| formula | space group | case | method | remark | result |
|---|---|---|---|---|---|
| PdInSb4 | P4/mmm | on the lattice of PdAgSb4 | HSE06 | - | calculated bandgap 0.00 eV |
| Cu4P3S4 | P-1, No. 2 | (001) biaxial strain, ε_∥ = -2.4%, ε_⊥ = 0 | r²SCAN | - | average nearest-neighbor distance 2.133 Å; shortest Cu nearest-neighbour distance 2.174 Å; longest Cu–neighbour distance in the first coordination sphere 2.892 Å |
| CdAl4SbAs3Se | Pm | +0.75% biaxial strain in the (100) plane | PET-OMat-S (machine-learned potential) | - | cell volume per atom 26.2 Å³ per atom |
| SrBi2SnO6 | R3 | -2.4% biaxial strain in the (10-10) plane, other dimensions held | PBEsol | doubtful | m_e* 0.99 m₀ |
| FePt6Pd | P4/mmm, No. 123 | - | PBEsol+SOC | - | average DOS within approximately ±0.2 eV of the Fermi level 1.092 states/eV per atom; highest spin magnetic moment among all atomic sites 3.129 Bohr magnetons; maximum absolute local orbital moment 0.092 Bohr magnetons |
| silicon(IV) selenide | P2_1/c, No. 14 | - | HSE06 | - | calculated minimum vertical band gap 3.277 eV |
| MoPtGa | Cmmm, No. 65 | +2% axial strain in the [100] direction | r²SCAN | - | cell volume per atom 15.3 Å³ per atom |
| Pt3S2Te2Se2 | - | 2D slab, ε_biax = +2% in plane | r²SCAN | - | E_strain 9.754 meV/atom; average in-plane stress (tensile positive) 1.926 N/m |
| skippenite (Bi2Se2Te) | R-3m, No. 166 | (11-20) biaxial strain, ε_∥ = +4.5%, ε_⊥ = 0 | GFN1-xTB (tight binding) | - | E_strain 19.12 meV/atom; mean in-plane stress (negative in compression) 1.942 GPa |
| Ti5WMn4 | P4/mmm, No. 123 | under 8 GPa pressure | r²SCAN | - | cell volume per atom 13.1 Å³ per atom |
| RbK2P | P4/mmm, No. 123 | 33% unlike-species pairs, P4/mmm ordering | RPA@r²SCAN | - | energy relative to the Fm-3m ordering 294.7 meV/atom |
| In3Al2Sb3As2 | Cm, No. 8 | biaxially strained by -2% in the (001) plane | r²SCAN-L | - | calculated bandgap 0.45 eV |
| delafossite PdCoO2 | R-3m | +1% uniaxial strain along [0001] | PBEsol | - | cell volume per atom 10.1 Å³ per atom |
| CsRbLiSb | P2_1/m, No. 11 | - | r²SCAN | - | Debye temperature from elastic constants 128.8 K |
| ordered NdIn0.5Ga0.5 | P4/mmm, No. 123 | - | r²SCAN | - | formation energy per atom -0.57 eV per atom |
| ruthenium monoboride | P-6m2, No. 187 | +1.6% strain along [11-20], no Poisson relaxation | OFR2 | - | calculated bandgap 0.00 eV |
| NaSO4 | P-1 | - | PBEsol | - | calculated bandgap 3.92 eV |
| K2SiAsP | Ima2 | -2.4% uniaxial strain along [001], other dimensions held | GLLB-SC | - | calculated minimum vertical band gap 3.024 eV |
| Hg5MgSe5Te | Pmm2 | - | PET-OMAD-S (machine-learned potential) | - | formation energy per atom -0.32 eV per atom |
| Rb2CuBrCl2I | Amm2, No. 38 | - | HSE06 | not the ground state | mass density 3.223 g/cm^3; average nearest-neighbor distance 2.685 Å; cell length a 4.521 Å; cell length b 11.59 Å; cell length c 10.07 Å; average Cu-site bond length (4 nearest neighbors) 2.412 Å |
| Mg3AsCl3 | Pm | - | PBEsol | - | softest optical mode frequency at q = 0 (negative if unstable) 53.16 cm⁻¹ |
| BaZnAlGa2 | Imm2, No. 44 | - | LDA | - | formation energy per atom -0.42 eV per atom |
| Re2MoSe4Te2 | P3m1, No. 156 | - | LDA | doubtful: it includes the strain energy of another functional's geometry | formation energy per atom -0.15 eV per atom |
| TaCo2Al | Fm-3m, No. 225 | biaxially strained by -2% in the (110) plane | PBEsol | doubtful | E_strain 14.36 meV/atom |
| SmSnO | P4/nmm | - | r²SCAN | - | magnetization M 1.78 μ_B/atom |
| Mo5CrN6 | C2/m | on the lattice of Hf5CrN6 | r²SCAN | doubtful | average DOS within approximately ±0.4 eV of the Fermi level 0.530 states/eV per atom; spin polarization P close to the Fermi level 4.02 %; highest spin magnetic moment among all atomic sites 2.738 Bohr magnetons |
| Cd6MnTe7 | R3m | - | PBEsol | - | cell volume per atom 33.8 Å³ per atom |
| Zr4PtCu | I422, No. 97 | biaxially strained by -1% in the (100) plane | MACE-MPA-0 (machine-learned potential) | - | cell volume per atom 19.9 Å³ per atom |
| Ba5Bi2OTe | P4/mmm, No. 123 | - | LAK | - | calculated minimum vertical band gap 0.695 eV |
| NbMoSe4 | Pm | - | vdW-DF | - | cell volume per atom 24.2 Å³ per atom |
| Cu6AlGe | P4/mmm, No. 123 | - | PET-OMat-S (machine-learned potential) | - | K_0 125 GPa |
| SnS2O8 | C2/m | - | rev-vdW-DF2 | - | calculated minimum vertical band gap 2.876 eV |